Calculated properties

crystal; space group; case; functional; remark; result
Ni2Si; Pnma; randomly distributed substitutional Ni on Si sites, c = 6.2/100 per lattice site, or 19% relative to Si sites only; DFT (PBEsol); -; "root-mean-square displacement of atoms from their ideal lattice positions 0.16 Å; largest principal strain against the perfect crystal at equal volume (in any cell, uncertain by up to 2 points) 1.9 %"
CoSi; P2_13; randomly distributed substitutional P on Si sites, c = 6.2/100 per lattice site, or 12% relative to Si sites only; DFT (PBEsol); -; "root-mean-square displacement of atoms from their ideal lattice positions 0.04 Å; largest principal strain against the perfect crystal at equal volume (in any cell, uncertain by up to 2 points) 0.2 %"
Ta; Im-3m; randomly distributed substitutional Si on Ta sites, concentration of 6.0 per 100 host sites; DFT (PBEsol); -; "root-mean-square displacement of atoms from their ideal lattice positions 0.07 Å; largest principal strain against the perfect crystal at equal volume (in any cell, uncertain by up to 2 points) 0.6 %"
Al; Fm-3m; randomly placed P atoms on Al sites, 12.0 per 100 lattice sites; DFT (PBEsol); -; "root-mean-square displacement of atoms from their ideal lattice positions 0.21 Å; largest principal strain against the perfect crystal at equal volume (in any cell, uncertain by up to 2 points) 1.4 %"
ScAl3; Pm-3m; randomly distributed H interstitials, 5.8 per 100 host lattice sites, initially placed at the site picked by a machine-learned interatomic potential; DFT (PBEsol); the interstitials may not be on their most stable site; "root-mean-square displacement of atoms from their ideal lattice positions 0.06 Å; largest principal strain against the perfect crystal at equal volume (in any cell, uncertain by up to 2 points) 0.4 %; average CN (interstitial–Al) 3; average CN (interstitial–Sc) 1"
Ti; P63/mmc; randomly placed interstitial H atoms, 12.0 per 100 lattice sites; DFT (PBEsol); -; "root-mean-square displacement of atoms from their ideal lattice positions 0.06 Å; largest principal strain against the perfect crystal at equal volume (in any cell, uncertain by up to 2 points) 1.3 %; average CN (interstitial–Ti) 6"
HfSi; Pnma; random vacancies on the Si sublattice, c = 6.2/100 per lattice site, or 12% relative to Si sites only; DFT (PBEsol); -; "root-mean-square displacement of atoms from their ideal lattice positions 0.06 Å; largest principal strain against the perfect crystal at equal volume (in any cell, uncertain by up to 2 points) 1.1 %"
TiSi2; Fddd; random vacancies on the Si sublattice, c = 2.9/100 per lattice site, or 4% relative to Si sites only; DFT (PBEsol); -; "root-mean-square displacement of atoms from their ideal lattice positions 0.04 Å; largest principal strain against the perfect crystal at equal volume (in any cell, uncertain by up to 2 points) 0.3 %"
VSi2; P6_222; randomly distributed substitutional Si on V sites, c = 3.2/100 per lattice site, or 10% relative to V sites only; DFT (PBEsol); -; "root-mean-square displacement of atoms from their ideal lattice positions 0.10 Å; largest principal strain against the perfect crystal at equal volume (in any cell, uncertain by up to 2 points) 0.6 %"
Mo; Im-3m; randomly distributed O interstitials, concentration of 3.0 per 100 host sites; DFT (PBEsol); -; "root-mean-square displacement of atoms from their ideal lattice positions 0.11 Å; largest principal strain against the perfect crystal at equal volume (in any cell, uncertain by up to 2 points) 0.6 %; average CN (interstitial–Mo) 5.7"
NbSi2; P6_222; randomly distributed substitutional Si on Nb sites, c = 3.2/100 per lattice site, or 10% relative to Nb sites only; DFT (PBEsol); many defects may have changed form on relaxing; "root-mean-square displacement of atoms from their ideal lattice positions 0.13 Å; largest principal strain against the perfect crystal at equal volume (in any cell, uncertain by up to 2 points) 0.5 %"
W; Im-3m; randomly distributed substitutional Si on W sites, concentration of 3.0 per 100 host sites; DFT (PBEsol); -; "root-mean-square displacement of atoms from their ideal lattice positions 0.01 Å; largest principal strain against the perfect crystal at equal volume (in any cell, uncertain by up to 2 points) 0.1 %"
NiSi; Pnma; random vacancies on the Ni sublattice, c = 6.2/100 per lattice site, or 12% relative to Ni sites only; DFT (PBEsol); a cell changed shape, which a film might not allow; "root-mean-square displacement of atoms from their ideal lattice positions 0.14 Å; largest principal strain against the perfect crystal at equal volume (in any cell, uncertain by up to 2 points) 5.1 %"
PtSi; Pnma; randomly distributed substitutional Pt on Si sites, c = 12.0/100 per lattice site, or 24% relative to Si sites only; DFT (PBEsol); "the perfect host distorts too; part may come from the host's own distortion; the lattice partly rebuilt itself on relaxing; a cell changed shape, which a film might not allow"; "root-mean-square displacement of atoms from their ideal lattice positions 0.39 Å; largest principal strain against the perfect crystal at equal volume (in any cell, uncertain by up to 2 points) 7.7 %"
NiSi2; Fm-3m; randomly distributed substitutional Si on Ni sites, c = 2.9/100 per lattice site, or 9% relative to Ni sites only; DFT (PBEsol); -; "root-mean-square displacement of atoms from their ideal lattice positions 0.10 Å; largest principal strain against the perfect crystal at equal volume (in any cell, uncertain by up to 2 points) 1.5 %"
MoSi2; I4/mmm; chemical (antisite) disorder, chemical long-range order 0.50 on a scale from 0 for random to 1 for ordered; DFT (PBEsol); "the lattice partly rebuilt itself on relaxing; a cell changed shape, which a film might not allow"; "root-mean-square displacement of atoms from their ideal lattice positions 0.50 Å; largest principal strain against the perfect crystal at equal volume (in any cell, uncertain by up to 2 points) 3.7 %"